r²SCAN+rVV10 gives Y$_2$In$_2$SeS$_3$ (#156) an elastic constant C$_{11}$ of 80.4 GPa, an elastic constant C$_{12}$ of 27.7 GPa, an elastic constant C$_{13}$ of 26.7 GPa, an elastic constant C$_{33}$ of 87.5 GPa, an elastic constant C$_{44}$ of 22.4 GPa and an elastic constant C$_{14}$ of -0.8 GPa.

DFT (r2SCAN) gives Cu$_2$Au$_8$In (#12) an elastic constant C$_{11}$ of 171 GPa, an elastic constant C$_{12}$ of 133 GPa, an elastic constant C$_{13}$ of 112 GPa, an elastic constant C$_{22}$ of 172 GPa, an elastic constant C$_{23}$ of 127 GPa and an elastic constant C$_{33}$ of 175 GPa.

DFT (r2SCAN) predicts that Ti2NbZnN (P4/mmm) has an elastic constant C$_{11}$ of 349 GPa, an elastic constant C$_{12}$ of 123 GPa, an elastic constant C$_{13}$ of 96.2 GPa, an elastic constant C$_{33}$ of 347 GPa, an elastic constant C$_{44}$ of 34.2 GPa and an elastic constant C$_{66}$ of 120 GPa.

DFT (r2SCAN) gives Sr$_4$RhPt (#15) an elastic constant C$_{46}$ of 2.9 GPa.

DFT (r2SCAN) gives Cu2Zn3(AsO4)4 (P1) an elastic constant C$_{24}$ of -1.0 GPa, an elastic constant C$_{25}$ of 7.6 GPa, an elastic constant C$_{26}$ of 7.7 GPa, an elastic constant C$_{34}$ of -23.7 GPa, an elastic constant C$_{35}$ of 1.2 GPa and an elastic constant C$_{36}$ of 2.4 GPa.

DFT (r2SCAN) gives Zr$_4$ZnAl (#97) an elastic constant C$_{11}$ of 186 GPa, an elastic constant C$_{12}$ of 60.9 GPa, an elastic constant C$_{13}$ of 73.7 GPa, an elastic constant C$_{33}$ of 151 GPa, an elastic constant C$_{44}$ of 47.8 GPa and an elastic constant C$_{66}$ of 67.6 GPa.

DFT (r2SCAN) predicts that Pd3PtIn4 (R3) has an elastic constant C$_{11}$ of 179 GPa, an elastic constant C$_{12}$ of 106 GPa, an elastic constant C$_{13}$ of 108 GPa, an elastic constant C$_{33}$ of 185 GPa, an elastic constant C$_{44}$ of 40.2 GPa and an elastic constant C$_{14}$ of 5.6 GPa.

DFT (r2SCAN) gives Rh$_3$Se$_4$ (#2) an elastic constant C$_{11}$ of 160 GPa, an elastic constant C$_{12}$ of 90.8 GPa, an elastic constant C$_{13}$ of 90.1 GPa, an elastic constant C$_{22}$ of 161 GPa, an elastic constant C$_{23}$ of 64.3 GPa and an elastic constant C$_{33}$ of 194 GPa.